WC run on C2La6SbSn in Fm-3m finished: density of states within about 0.2 eV of the Fermi level = 0.627 states/eV per atom, shear modulus (Hill average) = 43.13 GPa, Young's modulus (Hill average) = 107.1 GPa, elastic constant C11 = 140.4 GPa, elastic constant C12 = 33.42 GPa, elastic constant C44 = 37.34 GPa
PET-OMat-S (machine-learned potential) run on Al5CuIrTi in P3m1 finished: volume = 15.6 Å³ per atom
SevenNet-l3i5 (machine-learned potential) run on AlFe2O6Ti in P4/mmm (remark: without LO-TO splitting) finished: highest zone-center phonon = 727 cm⁻¹
LDA run on F2O2Pd in P-1, pressure: 2 GPa finished: volume = 10.9 Å³ per atom
r2SCAN+rVV10 run on NbPt2Se4Te2 in Cm, [010] axis strained uniaxially by +0.5% finished: density of states within about 0.2 eV of the Fermi level = 0.466 states/eV per atom, energy relative to the unstrained cell = 0.182 meV/atom, uniaxial stress, positive in tension = 0.486 GPa
LDA run on BePb3S4 in P-43m finished: density of states within about 0.2 eV of the Fermi level = 0.111 states/eV per atom
rVV10 run on alpha-oxygen in C2/m, -1.5% (100) biaxial strain finished: longest distance from O to its first shell of neighbours = 1.228 Å, strain normal to the (100) plane = 1.625 %
GGA-PBEsol run on Fe3As2O8 in P-1, +2% biaxial strain in the (001) plane, other dimensions held finished: theoretical band gap = 0.00 eV